DFT results

| crystal | space group | theory | calculated band gap [eV] |
|---|---|---|---|
| cubic Ni2FeMo3C | Fd-3m, no. 227 | DFT (r2SCAN) | 0.00 |